Calculated properties

## low-density amorphous InGaZnO4 (4.75 g/cm³), H atom (nearest O at 0.973 and 2.36 Å; its O has Ga at 2.07 Å (which has 5 O), Zn at 2.15 Å (4 O), In at 2.32 Å (5 O)) at interstitial H (charge 0; as a hydroxyl; nearest metals Ga at 2.4 Å, Zn at 2.6 Å, In at 2.7 Å, Ga at 3.2 Å and Zn at 3.2 Å)
r2SCAN results
remark: not checked against measurements; a learned potential made the glass; it may ionize in a larger cell
isotropic ¹H HFCC: 0.1 MHz
weakest principal hyperfine coupling to the hydrogen-1 nucleus: -0.8 MHz
intermediate-magnitude principal value of the ¹H hyperfine tensor: -1.1 MHz
principal hyperfine parameter Aii of ¹H (largest in magnitude): 2.3 MHz

## amorphous indium gallium oxide with an atomic In:Ga ratio of 1:5, Ga atom (bonded to 5 O; 2.79 Å from the defect) at interstitial H (charge -1; as a hydroxyl; nearest metals Ga at 2.3 Å, Ga at 2.8 Å, Ga at 2.8 Å, Ga at 2.8 Å and Ga at 3.2 Å)
r2SCAN results
remark: not checked against measurements; a learned potential made the glass; the structure isn't a minimum in HSE06; metals trap two of the electrons, and in HSE06 such forms are almost never as stable as charge +1; without the cell's charged background, about 0.2 eV higher per unit of positive charge; with the core hole its sign may differ
initial-state contribution to the Ga 1s binding energy shift from the average over Ga atoms in the defect-free film: -0.20 eV
initial-state chemical shift of the Ga 1s XPS binding energy from the same atom's defect-free value: -0.15 eV

## near-interface O vacancy in Al2O3/Ge(001), 6.0 Å into the amorphous Al2O3 from interface 2, the lower (001) face of Ge against Al2O3, at a site bonded to 3 Al, Fermi level at the VBM of Ge, against O2 molecules
HSE06 results
remark: one site in one model; not converged with the cell's size; not checked against measurements
E^f (q = +1): 5.10 eV

## bare monoclinic HfO2(001), reacted SiHMe3 (split into C3H9Si (on Hf and O) and H (on Hf)), coverage 0.95 per nm²
r2SCAN on r2SCAN+rVV10 geometries results
remark: the surface is metastable, as it has a lower form; other products may be lower
change in vacuum level on adsorption (after minus before): -0.60 eV

## gas-phase dissociative electron attachment e⁻ + YH(OiPr)2 → Y(OiPr)2 + H⁻
r2SCAN-D4//ωB97X-D3(BJ) results
remark: not checked against measurements
0 K thermochemical threshold energy: 2.10 eV

## Ti(CH3)2Cp2 adsorbed on Si-terminated C54-TiSi2(111) precovered with 2.8 (Cp) per nm², periodic surface cell of 1.82 square nanometres
RPBE//rev-vdW-DF2 results
remark: the same calculation in rev-vdW-DF2 missed its lab check on clean surfaces
adsorption energy ΔE_ads (exothermic negative): 0.84 eV
E_ads − E_ads(clean surface), positive if weaker: 0.48 eV

## the first transition state in the aqueous cleavage of the Si-O bond of Si(CH3)(OH)2-OSi(OH)3 (a cluster model of a low-k organosilicate) by OH⁻ with N(CH3)4⁺, 3 further explicit waters, etchant at 1 mol/L, its parts already together, associative path; at this point: Si-O forms
B3LYP-D4/C-PCM results
distance between the central Si and the leaving O: 1.640 Å
magnitude of the imaginary vibrational frequency: 190 cm^-1
silicon–oxygen separation along the forming bond: 2.354 Å
∠(forming bond, bond to LG): 81 °

## P-4m2 Si3Ge with 7.5×10²⁰ V atoms/cm³ occupying 2.08% of the Si positions, chemically ordered alloy, supercell of neutral dopants, mm2 dopant site with 2 Si and 2 Ge nearest neighbors, lattice constants from undoped r2SCAN, SOC not included
HSE06 on r2SCAN geometries results
remark: not checked against measurements
calculated EC − EV of the undoped host: 0.908 eV